Computed values

compound; symmetry; system; theory; remark; result
a regular O atom near the interface of HfO2 on Si(001); -; 0.0 Å into the Si from interface 1, the upper (001) face of Si against HfO2, total charge +1, reaction: H in a bond of the channel → H on the interface's O; HSE06; "one path at one site in one model; an end point may not be fully relaxed; the path dips below its start; not checked against measurements"; forward barrier height 1.71 eV
adsorbed CH3O on Ru(10-15) (cyclopentadienyl precoverage 1.8 nm⁻²); -; cell cross-section 1.69 nm^2; r2SCAN+rVV10//rev-vdW-DF2; the same calculation in rev-vdW-DF2 missed its lab check on clean surfaces; formation energy referenced to gas-phase CH4, H2O and H2 0.07 eV
wurtzite GaN; P63mc; Li on Ga's site next to Mg on Ga's site, charge -1, spin 1, about Cs symmetry, nucleus: N with 2 Ga at 1.92 Å, 1 Mg at 2.04 Å and 1 Li at 2.19 Å, with the most spin; r2SCAN on HSE06 geometries; in a test radical the isotropic part was over 25% off the all-electron value; "isotropic ¹⁴N hfcc 23.4 MHz; ¹⁴N dipolar HFCC A_dip (A∥ = A_iso + 2A_dip) 17.0 MHz"
α-cristobalite SiO2(101) with 4.9 single silanols per nm²; -; "band of the skeletal bend at C bonded to O and Ru (mixed with the skeletal bend at Ru bonded to two C and three O; torsion of OH bonded to Si; the lower in wavenumber of 2 such; one mode per cell) at the reacting site after the step O-Ru(C5H5)(CO)2* + H2O → O-Ru(OH)(CO)2* + CpH (earlier: RuCpEt(CO)2 binds at O-H and loses Et as C2H6), 1.6 nm² cell"; r2SCAN+rVV10; "such values missed their lab check in r2SCAN+rVV10; the product may have lower forms; less sure, as it couples to atoms that were held"; "harmonic frequency ω 468 cm-1; harmonic frequency with H replaced by D 463 cm-1"
RuTi; Pm-3m; Pd in solid solution, chemical potentials bounded by the elemental phases or spontaneous vacancy formation, competing compounds not considered; RPBE on r2SCAN geometries; "the same calculation in r2SCAN missed its lab check; may not be converged with the cell's size; this route is in doubt"; "equilibrium activation energy for diffusion by the Ti vacancy mechanism, relative to its most stable site (Ru-rich limit) 4.60 eV; equilibrium E_a for Ti-vacancy-assisted diffusion from the ground-state site, Ti-rich 8.84 eV"
monoclinic ZrO2; P21/c; Ga on Zr's site next to N on O's site, in its lowest form at each charge; DD-r2SCAN; not checked against measurements; "relaxation volume for q = +3, E_F at the VBM 3.7 Å³; relaxation volume in charge state +3 with the Fermi level at the conduction band minimum 4.6 Å³"
boron nitride; F-43m; vanadium substitutional on boron, Δμ_i = 0 for all elements, relative to the elemental phases; r2SCAN with HSE06 band edges; "not converged with the cell's size; not checked against measurements"; "midgap formation energy 5.76 eV; favored charge state for the Fermi level at the gap center 0.00 e"
perovskite BaZrO3 with 2 Y for Ba and 1 Ba vacancy in 8 formula units; -; lowest arrangement found, stress-free, space group Pmm2; LDA; not checked against measurements; calculated band gap 3.51 eV
porous organosilicate glass (SiCOH) with two methyl groups to three Si (modelled as Si27C18O45H54); -; reaction Si-CH3 + HBr → Si-Br + CH4 of one molecule with one Si-CH3 bond, at one 1.84 Å bond picked for a low transition state, with the attacked Si bonded to 3 O and 1 C, and the leaving C to 3 H and 1 Si at angles of 111°, 111° and 112° to the bond; PBE0-D3(BJ) on r2SCAN+rVV10 geometries; the glass is a bond-switching model; "calculated HOMO–LUMO gap at Γ of the initial molecule-free cell 7.70 eV; calculated cell bandgap at the Γ point with the molecule adjacent, prior to reaction 7.35 eV; calculated gamma-point energy gap of the simulation cell at the TS geometry 5.58 eV; calculated E_g (supercell, Γ, product state) 7.53 eV"
4H-SiC; P63mc; Mg on Si's site next to S on C's site, 4H polytype, charge +1, spin 1/2, on the quasi-cubic site of C and the quasi-cubic site of Si, about C1 symmetry, nucleus: Si with 4 C at 1.85 to 1.89 Å, 1.85 Å from the atom with the most spin; HSE06; -; "atomic spin population (Voronoi partitioning) 0.003 electrons; l = 0 projected spin population in the atom's PAW sphere -0.003 electrons; p-orbital spin population in the atom's PAW sphere -0.004 electrons; d-projected spin magnetization within the atom's PAW sphere 0.010 electrons"
Si-N bond breaking by aqueous NH4⁺/HF2⁻ etchant in the Si nitride model cluster Si(NHSiH3)F2-NHSiH3; -; microsolvated by 3 additional H2O, c(preassociated etchant) = 1 mol/L, competing associative path, not the lowest path found; ωB97M-V/SMD//B3LYP-D4; "this method missed its lab check; ωB97M-V's Si-N barriers are far below those from measured etch rates"; Gibbs energy of activation at 25 °C taken as the largest increase from the reactants or any preceding minimum 34.9 kJ/mol
(100) surface of β-ZrF4; -; ligand transfer F* + SiBr4 → Br* + SiFBr3, which hands Br to a top Zr atom (originally bonded to 6 F), 1.54 nm^2 surface supercell; RPBE//r2SCAN+rVV10; r2SCAN+rVV10 missed its lab check on barriers; "reaction barrier with respect to the adsorbed reactant 1.17 eV; TS energy relative to separated reactants 1.88 eV; reverse barrier height referenced to the adsorbed products 1.16 eV; E_a,overall (largest rise from any state to a later one, incl. desorption) 1.88 eV"
aluminum nitride; -; Ca_Al–Ga_Al pair, charge 0, spin 1/2, about C1 symmetry, nucleus: Al with 4 N at 1.87 to 1.90 Å, 4.51 Å from the atom with the most spin; r2SCAN on HSE06 geometries; "rough, as it's sensitive to the k-mesh; the isotropic part lacks core polarization"; "²⁷Al isotropic hyperfine coupling constant 2.92 MHz; ²⁷Al anisotropic hyperfine constant b (A∥ = a + 2b) 1.74 MHz"
A-type lanthana; -; Cu_La; DD-RSH-CAM; "a lower state may be missing; a further charge may be stable; this method missed its lab check"; lower end of the stable charge-state range -4 e
Si2Cl6 on Si-terminated Mo3Si(110) with 7.4 Cl atoms per nm² preadsorbed; -; cell cross-section 1.35 nm^2; rev-vdW-DF2; -; "Bader charge on the adsorbate (net) 0.01 e; work-function difference between the surface with and without the adsorbate -0.06 eV; maximum harmonic vibrational wavenumber of the adsorbate 590 cm-1"
clean CoSi2(111) (Si-Co-Si trilayer at the surface) after uptake of 16.4 Br/nm²; -; reaction Br(g) → Br(surface), 1.10 nm^2 surface supercell; rev-vdW-DF2//r2SCAN+rVV10; "not checked against measurements; a rebuilt layer, which a real surface needn't reach; r2SCAN+rVV10's magnetism here may be an artefact"; mean energy change of the reaction on going from zero to this coverage -2.33 eV
O_i near the SiO2/4H-SiC interface, polar (0001) and (000-1) faces; -; depth 5.0 Å in the amorphous SiO2 from interface 2 with the C-face (000-1) 4H-SiC, bonds to 2 Si when charged 0, to 2 Si when charged -2; HSE06; "one site in one model; its depth differs with its charge; this method missed its lab check"; Fermi-contact term A_iso for O-17, atom of highest spin density, q = -1 -41.9 MHz
zinc oxide; -; Li_Zn–Na_Zn pair, charge -1, spin 1/2, about C1 symmetry, nucleus: O with 2 Zn at 1.99 to 2.01 Å, 1 Li at 2.04 Å and 1 Na at 2.28 Å, with the most spin; HSE06; -; "¹⁷O A-tensor eigenvalue of smallest magnitude 75.3 MHz; ¹⁷O A-tensor eigenvalue of intermediate magnitude 77.2 MHz; largest-magnitude principal value of the ¹⁷O hyperfine tensor -298 MHz; core-polarization contribution to the ¹⁷O isotropic hyperfine coupling constant 107 MHz"
amorphous gallium zinc oxide with an atomic Ga:Zn ratio of 1:2; -; "O atom (bonded to 1 Ga and 3 Zn; 2.45 Å from the defect) at interstitial H (charge -1; as H on metal; nearest metals Zn at 1.7 Å, Zn at 1.7 Å, Zn at 2.6 Å, Ga at 2.7 Å and Zn at 2.7 Å)"; HSE06 on r2SCAN geometries; "such values missed their lab check; a learned potential made the glass; usually not the lowest form at this charge"; nuclear quadrupole coupling constant C_Q of ¹⁷O -4.21 MHz
clean Mo(110); -; "surface Mo atom (bonded to 10 Mo, and to 2 C and Ru of the adsorbate; 0.1 Å above the adsorbate-free surface's top heavy atom) beside intact adsorbed (benzene)(1,3-cyclohexadiene)ruthenium, areal coverage of 0.89 per square nanometer"; r2SCAN ΔSCF on r2SCAN+rVV10 geometries; "its lab check passed, but had no case like this; partly dissociated, with a bond stretched by over 18%"; "Mo 3d5/2 binding energy shift relative to the substrate peak -0.10 eV; Mo 3d5/2 CLS in the initial-state approximation, relative to the substrate peak 0.00 eV; final-state term of ΔE_B(Mo 3d5/2) relative to the substrate peak -0.10 eV"
a-InGaZnO (In:Ga:Zn = 1:4:1); -; Ga atom (bonded to 4 O at 1.83 to 1.88 Å), no defects, quench #3; HSE06 on r2SCAN geometries; "such values missed their lab check; a learned potential made the glass"; ⁷¹Ga quadrupole coupling C_Q (eQV_zz/h) 27.5 MHz
Mo substituting for Ni at the (011) twin boundary in MnP-type NiSi; -; 1.51 solute atoms per nm²; r2SCAN; -; "nearest-neighbour Mo–Si spacing (minimum) 2.33 Å; nearest-neighbour Mo–Ni spacing (minimum) 2.70 Å; Bader charge of the Mo solute 0.14 e; normal expansion relative to the clean grain boundary 0.06 Å"
first transition state in the aqueous cleavage of the Si-O bond of SiF3-OAl(OH)2(H2O) (a cluster model of a silicate of Al) by water (helped by H3PO4); -; "3 further explicit waters, etchant at 1 mol/L, associative path; at this point: Si-O forms and H transfer"; ωB97M-V/SMD//B3LYP-D4; -; "Wiberg bond index (WBI) for the Si-O bond to the departing group 0.90; IAO charge on the central Si atom 2.03 e; IAO charge on the leaving O -1.06 e; forming-bond Si–O Wiberg index 0.24"
O3 on H-terminated Ge(111), all top-layer Ge dangling bonds capped by H; -; undissociated, 0.80 molecules/nm²; ωB97M-V//r2SCAN+rVV10; "not checked against measurements; its spin isn't that in which it was relaxed; the program warned about an electronic state; at best metastable, as a reacted form is lower in r2SCAN+rVV10"; adsorption energy (negative if bound) -0.13 eV
Si-doped wurtzite Zn0.67Mg0.33O with Si on 2.08% of cation sites and charge-compensating vacancies on 2.08% of cation sites; -; zero pressure, one Zn30Mg16SiO48 SQS; HSE06; not checked against measurements; piezoelectric coupling coefficient k_t^2 11.9 %
self-trapped holes (a peroxide at charge +2) in amorphous In-Ga-Zn oxide (In:Ga:Zn = 2:1:2); -; -; HSE06 (relaxed in HSE06); "a learned potential made the glass; not checked against measurements, and a related check on crystals missed"; standard deviation over sites at the top of the valence band of the effective correlation energy U 0.31 eV
hafnium silicate; I4_1/amd; F_O–v_Hf pair, in the q = -1 charge state; r2SCAN; -; "O Bader charge (one atom, 3.1 Å from the defect center) -0.85 e; O Bader charge (one atom, 3.2 Å from the defect center) -1.42 e; mean QTAIM charge q(O) of 2 atoms 3.3 Å from the centre of the defect -1.48 e; mean QTAIM charge q(O) of 3 atoms 3.5 Å from the centre of the defect -1.49 e; Si Bader charge (one atom, 3.9 Å from the defect center) 3.18 e"
InGaZnO4 (R3m) doped with titanium to 4.9×10²⁰ atoms/cm³ (4% of the indium sites); -; ordered uncharged dopants in a crystal with separate gallium and zinc layers, r2SCAN-optimized lattice of the undoped material, spin-orbit effects ignored; TASK on r2SCAN geometries; "the same calculation in HSE06 missed its lab check; the band is ill-defined, so it's taken as rigid; dopant states pin the Fermi level, so the carrier count is an estimate"; "Fermi level with the valence band maximum set to zero 3.319 eV; absorption-edge blueshift 0.654 eV"
non-crystalline Al2O3 with OH, rearranged, then with 5.4 chlorine per nm² replacing OH; -; recoil ejection of AlCl from the surface, kick along the outward normal to the group fragment of 1 Al and 1 Cl as a whole with ligands that it shared with its neighbours, which has 3 Al-O and 1 Cl-Al bonds to the surface and whose Al lies 3.80 Å below the highest atom, 1.11 nm² cell at 0 K; r2SCAN; a learned potential made the glass; average QTAIM charge of the O atoms directly bonded to it before the impulse -1.66 e
hydroxyl-covered monoclinic HfO2(-111) with OH densities of 2.3 nm⁻² (terminal) and 2.3 nm⁻² (bridging); -; "surface O atom (bonded to H and Hf, and to Ta of the adsorbate; donating an H bond to O; 0.6 Å above the adsorbate-free surface's top heavy atom) beside reacted Ta(NtBu)(NEt2)3 (turned into C16H40N4Ta (with H from the slab, on O)), areal coverage of 0.57 per square nanometer"; r2SCAN ΔSCF on r2SCAN+rVV10 geometries; "its lab check passed, but had no case like this; other products may be lower"; "BE(O 1s) relative to E_vac of the surface prior to adsorption (single-line experimental calibration) 535.96 eV; O 1s binding energy shift relative to the substrate peak 0.76 eV; O 1s CLS in the initial-state approximation, relative to the substrate peak 0.02 eV; final-state term of ΔE_B(O 1s) relative to the substrate peak 0.74 eV"
Si0.5Ge0.5(100), with OH on each dimer's Si and H on its Ge, on alternate sides of the row; -; etch step (*Ge)2(*GeH)Si(OH) + HF(g) + H2O(g) → (*Ge)(*GeH)SiF(OH) + *GeH + H2O(g) (HF breaking the Si-Ge back bond, with H2O as the proton's relay), at the Si that starts bonded to O at 1.66, Ge at 2.39, Ge at 2.39 and Ge at 2.46 Å, whose 2.39 Å bond breaks, 1.22 nm² cell; r2SCAN+rVV10; "its k-points omit Γ, so the gap may be too wide; one random arrangement of the alloy"; "E_HOMO (slab, before reaction, vs. vacuum) -4.73 eV; vacuum-aligned LUMO level of the starting slab -3.24 eV; E_HOMO of the reacted slab (E_vac = 0, any gas product removed) -5.09 eV; E_LUMO − E_vac of the slab (after the step, any gaseous product desorbed) -3.50 eV"
gallium phosphide; -; Mg_Ga–v_P pair, charge +1, spin 1/2, about C3v symmetry, nucleus: Ga with 4 P at 2.36 to 2.39 Å, 3.66 Å from the atom with the most spin, mean of 6 alike; HSE06; "this charge is never the stable one; the isotropic part lacks core polarization"; "⁶⁹Ga isotropic hyperfine coupling 26.3 MHz; axial hyperfine coupling constant b of ⁶⁹Ga (with A∥ = a + 2b) 1.83 MHz"